bare W(110) slab, reaction Hf(NMe2)4 → Hf(NMe2)3* + NMe2* (Hf(NMe2)4 = tetrakis(dimethylamido)hafnium) at a full inhibitor layer of pyridine (bound by pyridine → C5H4N* + ½ H2; 4.7 per nm²), slab cell with a surface area of 1.48 nm²
functional: r2SCAN+rVV10
remark: an unconfirmed saddle; the inhibitors move aside, over an unknown barrier
reacting Hf-N distance at the transition state: 3.23 Å
reacting N-W distance at the transition state: 2.25 Å

bare Cu(111), reaction HfCp(NMe2)3 → Hf(C5H5)(NMe2)2* + NMe2* (HfCp(NMe2)3 = (cyclopentadienyl)tris(dimethylamido)hafnium) at a full inhibitor layer of diethyl sulfide (bound by Et2S → C4H9S* + ½ H2; 2.7 per nm²), 1.48 nm² cell
functional: r2SCAN+rVV10
remark: the inhibitors move aside, over an unknown barrier
reacting Hf-N distance at the transition state: 3.22 Å
reacting N-Cu distance at the transition state: 2.11 Å

bare Ru(0001), reaction [C5H14NSi]* + HfCl4 → Cl* + [C5H14NSi]HfCl3* at a full inhibitor layer of (dimethylamino)trimethylsilane (bound by SiMe3(NMe2) → SiC5H14N* + ½ H2; 1.9 per nm²), 1.57 nm² cell
functional: r2SCAN+rVV10
reacting Hf-N distance at the transition state: 2.19 Å
reacting Hf-Cl distance at the transition state: 3.58 Å
reacting Cl-Ru distance at the transition state: 2.52 Å

amorphous Si3N4 with 4.3×10¹⁴ cm⁻² NH2 and 4.3×10¹⁴ cm⁻² NH, reaction [C4H11N]* + HfCl4 → [C4H11N]·HfCl4* at a full inhibitor layer of butylamine (bound by BuNH2 → C4H11N*; 1.7 per nm²), slab cell with a surface area of 1.16 nm²
functional: r2SCAN+rVV10
remark: an unconfirmed saddle; one patch of a glass that a learned potential made; the reference layer relaxed to a lower form; the slab has a lower form
reacting Hf-N distance at the transition state: 2.87 Å
reacting N-Si distance at the transition state: 2.67 Å